Calculated properties

Y5SbP4 (Immm) / SevenNet-l3i5 (machine-learned potential) / E_f -1.51 eV per atom
HfSi2GeO8 (Cmm2) / revTPSS (remark: doubtful: it includes the strain energy of another functional's geometry) / E_f -2.55 eV per atom
Bi3AsS6 (R3m) / rVV10 / E_f -0.39 eV per atom
CoNi3 (I4/mmm) / PET-OMat-S (machine-learned potential) / E_f 0.00 eV per atom
Al1 Ca1 O6 Sr1 Ta1 (F4̄3m, cubic) / GGA-PBEsol / E_f -3.14 eV per atom
Al1 Ga1 In2 O6 (Cm, monoclinic) / r2SCAN meta-GGA (remark: doubtful: it includes the strain energy of another functional's geometry) / E_f -2.20 eV per atom
Fe4 Ni1 Pt1 (Cmmm, orthorhombic) / r2SCAN meta-GGA / E_f -0.13 eV per atom
As4 Mg1 Pb2 Zn1 (I4̄, tetragonal) / r2SCAN+SOC / E_f -0.18 eV per atom
Pd2 Zn1 Zr3 (P4mm, tetragonal) / HSE06 hybrid DFT (remark: doubtful: it includes the strain energy of another functional's geometry) / E_f -0.57 eV per atom
C1 Nb1 Si1 (P4/nmm, tetragonal) / r2SCAN meta-GGA / E_f -0.11 eV per atom
As1 In4 N2 P1 (P3m1, trigonal) / HSE06 hybrid DFT (remark: doubtful: it includes the strain energy of another functional's geometry) / E_f 0.06 eV per atom
Ge1 Ni2 Si1 Zr2 (P4mm, tetragonal) / MACE-MPA-0 (machine-learned potential) / E_f -0.85 eV per atom